DFT results

Q: What does HSE06-D3(BJ)//r2SCAN+rVV10 give for the etch step (*N)2(*NH)Si(OCH3) + H2O(g) → (*N)2Si(OCH3)(OH)···*NH2 (H2O adding across the Si-N back bond (to *NH)) on β-Si3N4(0001) with surface group densities of 6.0 nm⁻² for NH2 and 6.0 nm⁻² for NH (1.50 nm² cell)?
A: The calculated pre-reaction bandgap of the thin slab with surface states is 4.23 eV, the slab valence band maximum (VBM) including surface states, relative to vacuum, before reaction is -4.88 eV, the E_LUMO − E_vac of the slab before reaction is -0.65 eV, the calculated E_gap (thin slab, incl. surface states, TS) is 4.29 eV and the calculated electronic gap of the thin slab model with surface-bound products, counting surface states is 4.29 eV.

Task: estimate the HSE06-D3(BJ)//r2SCAN+rVV10 result for the etch step (*O)3Si(OH) + HF(g) + NH3(g) → (*O)3SiF + H2O(g) + NH3(g) (HF replacing OH, with NH3 as the proton's relay) on amorphous SiO2 with a free OH density of 1.4 nm⁻² (at the Si that starts bonded to O at 1.62, O at 1.64, O at 1.64 and O at 1.66 Å, whose 1.62 Å bond breaks, 1.45 nm² cell) (remark: one patch of a glass that a learned potential made; one site of one small amorphous model; the surface is metastable, as it has a lower form).
Answer: calculated pre-reaction bandgap of the thin slab with surface states 6.89 eV, slab valence band maximum (VBM) including surface states, relative to vacuum, before reaction -8.95 eV and E_LUMO − E_vac of the slab before reaction -2.05 eV

Q: What does r2SCAN+rVV10 give for the reaction Br* + H* → HBr(g) (recombinative desorption) at two neighbouring top atoms (Si-Br and Si-H) on 4H-SiC(0001) passivated with hydrogen except at the sites involved (0.98 nm² cell) (remark: its k-points omit Γ, so the gap may be too wide)?
A: The calculated pre-reaction bandgap of the thin slab with surface states included is 3.15 eV and the calculated HOMO–LUMO gap of the thin slab after reaction (including surface states, any gaseous by-product removed) is 1.65 eV.

Q: What does HSE06-D3(BJ)//r2SCAN+rVV10 give for the etch step (*GeH)(*Si)2Si(OH) + H2O(g) → (*Si)2Si(OH)2 + *GeH2 (H2O breaking the Si-Ge dimer bond) on H-terminated Si0.5Ge0.5(100)-(2×1) with one H per dimer atom (at the Si that starts bonded to O at 1.66, Si at 2.35, Si at 2.36 and Ge at 2.47 Å, whose 2.47 Å bond breaks, 1.22 nm² cell) (remark: its k-points omit Γ, so the gap may be too wide; one random arrangement of the alloy)?
A: The calculated pre-reaction bandgap of the thin slab with surface states is 2.01 eV, the slab valence band maximum (VBM) including surface states, relative to vacuum, before reaction is -5.20 eV, the E_LUMO − E_vac of the slab before reaction is -3.19 eV, the calculated E_gap (thin slab, incl. surface states, TS) is 2.01 eV and the calculated electronic gap of the thin slab model with surface-bound products, counting surface states is 2.11 eV.

Q: What does HSE06-D3(BJ)//r2SCAN+rVV10 give for the etch step (*Si)2(*SiCl)SiCl + H2O(g) → (*Si)2SiCl(OH) + *SiHCl (H2O breaking the Si-Si dimer bond) on Si(100)-(2×1), with one Cl on each dimer atom (1.18 nm² cell) (remark: its k-points omit Γ, so the gap may be too wide)?
A: The calculated pre-reaction bandgap of the thin slab with surface states is 1.96 eV, the slab valence band maximum (VBM) including surface states, relative to vacuum, before reaction is -6.54 eV, the E_LUMO − E_vac of the slab before reaction is -4.58 eV, the calculated E_gap (thin slab, incl. surface states, TS) is 1.90 eV and the calculated electronic gap of the thin slab model with surface-bound products, counting surface states is 1.97 eV.

Q: What does HSE06-D3(BJ)//r2SCAN+rVV10 give for the etch step (*Ge)2(*GeH)GeH + CF2(g) → (*Ge)2GeH-CF2-*GeH (CF2 inserting into the Ge-Ge dimer bond) on (100) germanium with a 2×1 dimer reconstruction and every dimer atom singly H-terminated (1.28 nm² cell) (remark: its k-points omit Γ, so the gap may be too wide)?
A: The calculated pre-reaction bandgap of the thin slab with surface states is 1.74 eV, the slab valence band maximum (VBM) including surface states, relative to vacuum, before reaction is -5.11 eV, the E_LUMO − E_vac of the slab before reaction is -3.37 eV, the calculated E_gap (thin slab, incl. surface states, TS) is 1.50 eV and the calculated electronic gap of the thin slab model with surface-bound products, counting surface states is 1.84 eV.

Q: What does HSE06-D3(BJ)//r2SCAN+rVV10 give for the etch step (*NH)2(*O)SiF + HCl(g) → (*NH)(*O)SiClF + *NH2 (HCl breaking the Si-N back bond) on amorphous Si2N2O with 1.7 × 10¹⁴ NH2/cm², 3.4 × 10¹⁴ OH/cm² and 3.4 × 10¹⁴ NH/cm² (at the Si that starts bonded to F at 1.59, O at 1.64, N at 1.69 and N at 1.71 Å, whose 1.71 Å bond breaks, 1.18 nm² cell) (remark: one patch of a glass that a learned potential made; one site of one small amorphous model; the surface is metastable, as it has a lower form)?
A: The calculated pre-reaction bandgap of the thin slab with surface states is 5.19 eV, the slab valence band maximum (VBM) including surface states, relative to vacuum, before reaction is -6.20 eV and the E_LUMO − E_vac of the slab before reaction is -1.01 eV.

Q: What does HSE06-D3(BJ)//r2SCAN+rVV10 give for the etch step SF4(g) → F (on 1 Ga) + SF3 (on 1 Ga and 1 N) (SF4 breaking its S-F bond) on uncovered GaN (10-10) crystal face (0.99 nm² cell)?
A: The calculated pre-reaction bandgap of the thin slab with surface states is 2.82 eV, the slab valence band maximum (VBM) including surface states, relative to vacuum, before reaction is -6.30 eV, the E_LUMO − E_vac of the slab before reaction is -3.49 eV and the calculated electronic gap of the thin slab model with surface-bound products, counting surface states is 2.91 eV.